Calculated properties

Hf₄ScN₄ in I4/m, tetragonal | PBEsol | net magnetic moment μ 0.00 μB per atom
(011) Fe₄Mn surface in Fmmm, orthorhombic | r2SCAN | γ_surf 2.22 J/m^2
(100) normal spinel magnesium aluminate surface | DD-RSH-CAM, as a correction to r²SCAN+rVV10 (remark: a learned potential puts a cut that couldn't be used 0.15 J/m² lower) | ionization energy (IE) calculated with the DD-RSH-CAM hybrid functional 8.96 eV | electron affinity (EA) from the DD-RSH-CAM hybrid functional -0.44 eV
AgY₂RbS₄ in Cmcm, orthorhombic | HSE06 | theoretical band gap 2.26 eV
FeLiGeO₄ in R3, rhombohedral | HSE06 | cell volume per atom 12.8 A^3/atom
ZrSc₃N₃ in I-43m, cubic, neutral vacancy on the nitrogen sublattice | r2SCAN | net moment change per monovacancy (ΔM_vac) 0.00 μB
In₈NiAs₇S₃₂ in C2, monoclinic | r²SCANh | cell volume per atom 26.0 A^3/atom
AlZr₂C MAX phase in P6₃/mmc, hexagonal, element: C | r²SCAN, initial state alone | mean initial-state EB(C 1s) 282.87 eV | largest initial-state C 1s core-level shift between any two sites 0.00 eV
wurtzite CdTe in P63mc, neutral Te vacancy, Te-rich | r²SCAN+rVV10 | defect formation enthalpy ΔHf 2.85 eV
AlBi₁₂O₂₀ in I23, cubic | r2SCAN | volumetric mass density 9.19 g/cc | energy relative to the most stable decomposition products 31 meV/atom | crystal binding energy relative to isolated atoms 4.06 eV per atom | density of states at the Fermi level 0.38 per eV per atom
GdWO₄Br (gadolinium bromotungstate) in P-1, triclinic | r²SCAN+U | heat of formation -2.66 eV per atom
Ta₃TiO₆ in R-3, rhombohedral | r²SCAN+rVV10 | net magnetic moment μ 0.00 μB per atom
Ag2S in Cmcm | r2SCAN | volumetric mass density 6.73 g/cc | energy relative to the most stable decomposition products -46 meV/atom | crystal binding energy relative to isolated atoms 3.02 eV per atom; vs lab value: Ag2S (P21/c): density = 7.3 g/cm³ (293 to 298 K), cohesive energy = 3.03 eV per atom (heats of formation)
ZrNiSi in Pnma | r²SCAN+rVV10 | cell volume per atom 14.8 A^3/atom
(100) La₅Ge₃N surface in I4/mcm, tetragonal | r²SCAN+rVV10 | electron work function 2.28 eV
GdVO₄ (gadolinium vanadate) in I4₁/a, tetragonal | r2SCAN | net magnetic moment μ 0.00 μB per atom
(001) AsTeS₂ surface in P1, triclinic | r2SCAN | γ_surf 0.13 J/m^2
MnZn₂₃Cd₈Te₃₂ in P-42m, tetragonal | r²SCAN+rVV10 | cell volume per atom 29.8 A^3/atom
(10-14) Rh₃NiCe₂ surface in R-3m, rhombohedral | r2SCAN | γ_surf 1.54 J/m^2
AgIr₄Sc₅ in P4/mmm, tetragonal | r2SCAN | net magnetic moment μ 0.00 μB per atom
Mn2Ge3O8 in C2/m | r2SCAN | G 55 GPa | Young's modulus E 148 GPa
chalcopyrite copper gallium telluride, elements: metals | r2SCAN | ΔE for the lowest-energy site swap of two unlike atoms 0.81 eV
CaCs₂I₄ in I4/mmm, tetragonal | r2SCAN | cell volume per atom 51.8 A^3/atom
Ni₅Mn₂Ge in P4/mmm, tetragonal | r2SCAN | bulk modulus B 176 GPa
IrB in P-6m2, (11-21) surface | r2SCAN | electron work function 5.01 eV
Pt₂IrTi in P4/mmm, tetragonal | r2SCAN | G 149 GPa | Young's modulus E 381 GPa
ZnMg₃Te₄ in P-4m2, tetragonal | r²SCAN+rVV10 | net magnetic moment μ 0.00 μB per atom
KSbTe2 in R-3m, (10-14) surface | r2SCAN | γ_surf 0.17 J/m^2
Ac₂PbI₂ in P-3m1, trigonal | the RPA on parting layers (on PBEsol's orbitals, with r²SCAN+rVV10's spacing and relaxation) | RPA exfoliation energy 8.4 meV Å⁻²
(11-20) Mg₇Sr₂ surface in R-3m, rhombohedral | r2SCAN | γ_surf 0.70 J/m^2
CuYBaTe₃ in Cmcm, orthorhombic, face: (0 1 1) | a search for surface states (r²SCAN+rVV10) | theoretical part of the energy gap Eg taken up by surface states 0.23 eV | theoretical energy by which filled surface states extend into the bandgap 0.23 eV | theoretical extension of empty surface states into the gap from the conduction band edge 0.00 eV
(130) Zr₄YN₆ surface in Cmcm, orthorhombic | r2SCAN | γ_surf 1.56 J/m^2